* polar orthorhombic HfO2, Mn_i migration, q = +3, unpaired electrons: 4: DFT-r2SCAN (remark: r2SCAN's barrier changed by +0.44 eV from the smaller supercell to the larger, so it may not be converged in the cell's size; this method missed its lab check) migration barrier (along [0 0 1]) 2.31 eV
* GaAs, migration of the Si_Ga–Vac_Ga pair, q = -2: DFT-HSE06 (remark: this method missed its lab check) migration barrier (in all three dimensions) 2.57 eV
* TiSi2 [Fddd], Sn migration by the vacancy mechanism, C54, on Ti's site, paired with a vacancy of Ti: DFT-r2SCAN migration barrier (along [1 0 1]) 4.06 eV, top of the highest hop in which the guest moves 0.96 eV, upper bound on the migration barrier (in all three dimensions) 4.29 eV
* zinc-blende BN, He_i migration, q = 0: DFT-r2SCAN (remark: this method missed its lab check) migration barrier (in all three dimensions) 2.39 eV
* AlN, H migration by the interstitial mechanism, wurtzite, charge +1: DFT-r2SCAN (remark: this method missed its lab check) migration barrier (within the (0 0 1) plane) 0.89 eV
* Y2O3 [Ia-3], Ti migration by the interstitial mechanism, bixbyite, charge +4: DFT-HSE06 (remark: r2SCAN's barrier changed by -0.51 eV from the smaller supercell to the larger, so it may not be converged in the cell's size) migration barrier (in all three dimensions) 1.84 eV
* corundum Al2O3, Sn_i migration, q = 0: DFT-r2SCAN (remark: In r2SCAN a form with the displaced host atom further from the guest, or the host further rearranged, lies up to 0.4 eV below the lowest compact form) migration barrier (in all three dimensions) 2.19 eV
* rutile TiO2, migration of the Zr_Ti–Vac_Ti pair, q = -4: DFT-r2SCAN migration barrier (along [0 0 1]) 2.09 eV, top of the highest hop in which the guest moves 2.09 eV, upper bound on the migration barrier (in all three dimensions) 3.19 eV
* SiC, F migration by the interstitial mechanism, 4H, charge -1: RPA+ on r2SCAN's orbitals (remark: this method missed its lab check) migration barrier (within the (0 0 1) plane) 2.72 eV
* tetragonal SrTiO3, Ag_i migration, q = +1: DFT-HSE06 (remark: this method missed its lab check) migration barrier (in all three dimensions) 1.31 eV
* CaV4O9 [P4/n], Ca vacancy diffusion, ion charge: 2, path: the easiest: HSE06 on a learned potential's paths migration barrier 4.31 eV
* ZnO, Sn_i migration, q = +4: DFT-HSE06 (remark: r2SCAN's barrier changed by +0.32 eV from the smaller supercell to the larger, so it may not be converged in the cell's size; In r2SCAN another form that isn't compact lies up to 0.3 eV below the one that the barrier counts from) migration barrier (within the (0 0 1) plane) 1.74 eV
* bixbyite In2O3, migration of the Sn_In–Vac_In pair, q = -2: RPA+ on HSE06's orbitals (remark: r2SCAN's value in the smaller cell, where this and the later corrections are taken, differs from the larger cell's by 0.28 eV; this method missed its lab check) migration barrier (in all three dimensions) 2.80 eV
* Si, Fe_i migration, q = +1, unpaired electrons: 3: DFT-HSE06 (remark: The lowest form's or the saddle's largest moves, in the smaller cell and then in HSE06, add up to over 0.8 Å, so HSE06's value is less sure) migration barrier (in all three dimensions) 0.62 eV
* wurtzite BeO, H_i migration, q = -1: DFT-HSE06 (remark: this method missed its lab check) migration barrier (within the (0 0 1) plane) 1.32 eV
* monoclinic ZrO2, Cr_i migration, q = +3, unpaired electrons: 3: DFT-HSE06 migration barrier (along [1 0 1]) 2.22 eV
* rutile SnO2, Pd_i migration, q = +2: DFT-HSE06 migration barrier (along [0 0 1]) 0.92 eV
* Ruddlesden–Popper Sr3Ti2O7, O vacancy diffusion, ion charge: -2, path: the easiest: r2SCAN on a learned potential's paths migration barrier 0.94 eV
* Ni, B_i migration: DFT-r2SCAN migration barrier (in all three dimensions) 1.47 eV
* tetragonal zircon BiVO4, O_i migration, path: the easiest: HSE06 on a learned potential's paths migration barrier 1.44 eV
* InGaAs2 [P-4m2], B migration by the interstitial mechanism, ordered zinc-blende, charge +1: DFT-r2SCAN migration barrier (within the (0 0 1) plane) 1.01 eV, upper bound on the migration barrier (in all three dimensions) 1.48 eV
* InP, migration of the S_P–Vac_P pair, q = 0: RPA+ on r2SCAN's orbitals (remark: r2SCAN's gap at that k-point is only 0.40 eV in one structure, and the RPA is unsure at small gaps; this method missed its lab check) migration barrier (in all three dimensions) 2.13 eV
* zinc-blende BAs, Ge_i migration, q = +2: DFT-r2SCAN (remark: In r2SCAN a form with the displaced host atom further from the guest, or the host further rearranged, lies up to 0.7 eV below the lowest compact form; this method missed its lab check) migration barrier (in all three dimensions) 1.94 eV
* AlAs, Ru_i migration, q = +2: DFT-r2SCAN (remark: At the highest saddle the closed shell isn't the lowest electronic state; If the spin changes on the way, to 2 unpaired electrons, the barrier in r2SCAN in the smaller cell could be as low as 2.23 eV; If the spin changes on the way, to 4 unpaired electrons, the barrier in r2SCAN could be as low as 2.14 eV; If the spin changes on the way, to 4 unpaired electrons, the barrier in HSE06 could be as low as 2.14 eV) migration barrier (in all three dimensions) 2.38 eV